Computed values

orthorhombic Fe4PdNi7 (Cmmm)
functional: r2SCAN
density of states within about 0.4 eV of the Fermi energy: 0.842 states/eV per atom
spin polarization near the Fermi level: -66.11 %
maximum local spin moment: 3.069 Bohr magnetons
formation energy referenced to the Cmmm phases of Fe5Ni7 and Pd5Ni7: -6.271 meV atom⁻¹

BaPdRhGe2 (I-4m2), neutral H interstitial, 25-atom cell
functional: r2SCAN+SOC
density of states within about 0.4 eV of the Fermi energy: 0.542 states/eV per atom

monoclinic Cu6Zn6In (C2/m), V_Cu (q = 0) defect (site 2 of 2), supercell of 26 atoms
functional: PBEsol
density of states within about 0.4 eV of the Fermi energy: 0.259 states/eV per atom

tetragonal Ru2CoNi2Al5 (P4mm)
functional: OFR2
density of states within about 0.4 eV of the Fermi energy: 0.431 states/eV per atom

triclinic Pt2Pd4GeSi2 (P1)
functional: HSE06
density of states within about 0.4 eV of the Fermi energy: 0.163 states/eV per atom

TiO (P-62m), Ce substituting for Ti (6-fold site), 16.7% Ce
functional: MGGAC
remark: doubtful: the average over energy may be far from the value at the Fermi level itself, and can even change the other way
density of states within about 0.4 eV of the Fermi energy: 0.420 states/eV per atom

trigonal Rh5Co8Ni3 (P3m1)
functional: AM05
density of states within about 0.4 eV of the Fermi energy: 1.210 states/eV per atom
spin polarization near the Fermi level: -26.27 %
maximum local spin moment: 1.772 Bohr magnetons

RuCo2Ni3Al6 (I4mm)
functional: GAM
density of states within about 0.4 eV of the Fermi energy: 0.456 states/eV per atom
spin polarization near the Fermi level: -7.98 %
maximum local spin moment: 0.825 Bohr magnetons

rhombohedral Mg5Y (R32), C_i (q = 0) defect, supercell of 24 atoms
functional: MGGAC
density of states within about 0.4 eV of the Fermi energy: 0.453 states/eV per atom

orthorhombic MnFe5Pd2 (Pmmm), V_Fe (q = 0) defect (next to 10 Fe and 4 Pd), supercell of 32 atoms
functional: PBEsol
density of states within about 0.4 eV of the Fermi energy: 0.989 states/eV per atom
spin polarization near the Fermi level: -35.82 %
total spin magnetic moment of the cell: 68.16 Bohr magnetons
maximum local spin moment: 3.371 Bohr magnetons

hexagonal Ti5Si3 (P63/mcm), Zn_Si defect, 1-in-18 replacement
functional: PBEsol
density of states within about 0.4 eV of the Fermi energy: 0.705 states/eV per atom

HfTiMoNi (F-43m), neutral Hf vacancy, 32-atom cell
functional: PBEsol
density of states within about 0.4 eV of the Fermi energy: 0.807 states/eV per atom

MgTi4InC2 (P-6m2), Pb substituting for Mg, 1 in 4
functional: BEEF-vdW
density of states within about 0.4 eV of the Fermi energy: 0.568 states/eV per atom

ScBiRu2O6 (R3), neutral O vacancy (3-fold site), 30-atom cell
functional: HSE06
remark: doubtful: the average over energy may be far from the value at the Fermi level itself, and can even change the other way
density of states within about 0.4 eV of the Fermi energy: 0.354 states/eV per atom

La2Ir3CuP4 (P-4m2)
functional: PBEsol
density of states within about 0.4 eV of the Fermi energy: 0.428 states/eV per atom

orthorhombic Y6Rh5Ga (Immm)
functional: r2SCAN
density of states within about 0.4 eV of the Fermi energy: 0.523 states/eV per atom

monoclinic Hf8C3N2 (C2/m)
functional: HSE06
density of states within about 0.4 eV of the Fermi energy: 0.319 states/eV per atom

tetragonal Sr2CuNi3P4 (P-4m2)
functional: BEEF-vdW
density of states within about 0.4 eV of the Fermi energy: 0.484 states/eV per atom

trigonal Co2AlSi2 (P-3m1), Fe_Co defect, 1-in-18 replacement
functional: PBEsol
density of states within about 0.4 eV of the Fermi energy: 0.380 states/eV per atom

Zr4FeNi (I422), Li substituting for Ni, 1 in 4
functional: PBEsol
density of states within about 0.4 eV of the Fermi energy: 1.257 states/eV per atom

tetragonal Mg3AgIn12 (P4/mmm)
functional: HISS
density of states within about 0.4 eV of the Fermi energy: 0.326 states/eV per atom

tetragonal Mg4Sc5Al (P4/mmm), Sc_Al (q = 0) defect, supercell of 40 atoms
functional: mBEEF
density of states within about 0.4 eV of the Fermi energy: 0.955 states/eV per atom

cubic MgHfNi4 (F-43m)
functional: r2SCAN
density of states within about 0.4 eV of the Fermi energy: 0.726 states/eV per atom

cubic Pt7Cu (Fm-3m), Li_Cu defect, 1-in-4 replacement
functional: r2SCAN
density of states within about 0.4 eV of the Fermi energy: 1.076 states/eV per atom

orthorhombic Ta2NbW5 (Pmm2), W_Ta (q = 0) defect (12-fold site), supercell of 32 atoms
functional: PBEsol
density of states within about 0.4 eV of the Fermi energy: 0.756 states/eV per atom

tetragonal Mg3Au2Zn (P4/mmm)
functional: PBEsol
remark: doubtful
density of states within about 0.4 eV of the Fermi energy: 0.266 states/eV per atom

tetragonal YNb2Al4 (I4/mmm)
functional: optB88-vdW
remark: doubtful: the average over energy may be far from the value at the Fermi level itself, and can even change the other way
density of states within about 0.4 eV of the Fermi energy: 0.615 states/eV per atom

orthorhombic Ti2V4Co5Ir (Imm2)
functional: PBEsol
density of states within about 0.4 eV of the Fermi energy: 1.105 states/eV per atom
spin polarization near the Fermi level: 36.78 %
maximum local spin moment: 1.231 Bohr magnetons
formation energy referenced to the Immm phases of Ti6Co5Ir and V6Co5Ir: 12.46 meV atom⁻¹

Heusler MnCo2Si, Sc_Co defect, 1-in-16 replacement
functional: LDA
density of states within about 0.4 eV of the Fermi energy: 0.621 states/eV per atom
spin polarization near the Fermi level: -6.60 %
total spin magnetic moment of the cell: 39.12 Bohr magnetons
maximum local spin moment: 2.889 Bohr magnetons

hexagonal Ca5Sb3 (P63/mcm), Bi_Sb defect, 1-in-12 replacement
functional: HSE06
density of states within about 0.4 eV of the Fermi energy: 0.216 states/eV per atom

Mg3Y4Ir (P4/mmm)
functional: r2SCAN+SOC
density of states within about 0.4 eV of the Fermi energy: 0.761 states/eV per atom

orthorhombic ScFeRuCP (Cmc21)
functional: PBEsol
density of states within about 0.4 eV of the Fermi energy: 0.493 states/eV per atom
formation energy referenced to the Cmcm phases of ScFe2CP and ScRu2CP: 13.86 meV atom⁻¹